Calculated properties

Co2 Y2 Zr1 (space group Immm), (100) slab, 7.5 Å film by DFT-HSE06 -> work function 3.21 eV
Cu2 V1 (space group P6/mmm), (11-20) slab, 8.3 Å film by DFT-r2SCAN -> work function 5.02 eV
Al4 Co1 Ni4 Ti1 (space group Cm), (010) slab, 6.1 Å film by vdW-DF2 -> work function 4.49 eV
Ni3 W1 Zn2 (space group P4/mmm), (101) slab, 7.7 Å film by MS0 -> work function 4.43 eV
F6 Na1 Pd1 Tl2 (space group I4/mmm), (100) slab, 5.9 Å film by DFT-PBEsol -> work function 5.21 eV
Ag4 Au5 Ge1 (space group P4/mmm), (101) slab, 5.7 Å film by DFT-HSE06 (remark: doubtful) -> work function 4.65 eV
Na1 S2 Zr1 (space group R-3m), (11-20) slab, 3.6 Å film by r²SCAN+SOC -> work function 3.36 eV
YbPd2Si, (010) film, about 10 Å thick, with Au for the outermost Pd by DFT-PBEsol -> work function 4.47 eV
Au1 Ba4 Sr1 (space group P21/m), (010) slab, 12.5 Å film by DFT-PBEsol -> work function 2.34 eV
La3RhNi2Sn3 (space group P-62m), (10-10) surface, 6.4 Å film by DFT-r2SCAN -> work function 2.56 eV
Nb1 Ni3, (001)-cut slab, about 14 Å thick, with Sn for the outermost Nb by DFT-PBEsol -> work function 4.65 eV
AuO (space group I41/a), (110) surface, 4.8 Å film by DFT-PBEsol -> work function 6.20 eV
Ni1 P1 Pd1 (space group P4/nmm), (100) slab, 7.1 Å film by DFT-r2SCAN -> work function 5.11 eV
Bi1 O1 S2 Te1 (space group P4/nmm), (101) slab, 11.3 Å film by DFT-r2SCAN -> work function 4.78 eV
CaIr2Zn4 (space group I4/mmm), (101) surface, 12.3 Å film by DFT-PBEsol -> work function 4.80 eV
Al1 B2 (space group P6/mmm), (10-11) slab, 14.2 Å film by HISS (remark: doubtful) -> work function 4.37 eV
PdAl, (110) film, about 10 Å thick, with In for the outermost Al by rMS-RPBEl -> work function 4.29 eV
Ag1 Ba2 Sr1 (space group Pnma), (100) slab, 12.7 Å film by vdW-DF-cx -> work function 0.99 eV
Mg1 Sr1 Zn1 (space group P-6m2), (11-20) slab, 7.2 Å film by DFT-PBEsol -> work function 3.04 eV
Ir1 Sb2 (space group P21/c), (001) slab, 9.1 Å film by DFT-HSE06 (remark: doubtful) -> work function 4.72 eV
Ag7 Cu1 (space group Cmmm), (100) slab, 7.8 Å film by DFT-HSE06 -> work function 4.13 eV
Ag1 Au2 Cu1 Sn2 (space group Immm), (100) slab, 4.0 Å film by DFT-r2SCAN (remark: doubtful) -> work function 4.13 eV
SnMoS3Se (space group C2/m), sheet, 2 layers by r²SCAN+rVV10 -> work function 5.96 eV
Co1 Ge1 Nb1 (space group Pnma), (100) slab, 9.4 Å film by DFT-r2SCAN -> work function 4.78 eV
Sc4CoSb (space group C2/c), (110) surface, 12.8 Å film by DFT-PBEsol -> work function 3.67 eV
Ca1 Ga2 Mg5 (space group Immm), (100) slab, 10.1 Å film by BLYP -> work function 2.53 eV
Al1 Au1 Sr2 (space group R3m), (11-20) slab, 9.0 Å film by DFT-PBEsol -> work function 3.02 eV
Co1 Ru4, (0001)-cut slab, about 11 Å thick ({111} on the underlying cubic axes), with Fe for the outermost Ru by PBEsol+SOC -> work function 4.68 eV
Mn3 Rh1 Te8, free-standing 2D crystal by DFT-PBEsol -> work function 4.71 eV
Co2 Ni2 Pt1, (10-11)-cut slab, about 9 Å thick (on the ordered crystal's own axes), with Fe for the outermost Co by DFT-PBEsol -> work function 4.78 eV
Co1 Ni1 Ta1 (space group I4mm), (100) slab, 7.8 Å film by DFT-r2SCAN (remark: doubtful) -> work function 4.08 eV
Co3 Ge1 Nb2 (space group P63/mmc), (10-10) slab, 4.2 Å film by DFT-PBEsol -> work function 4.16 eV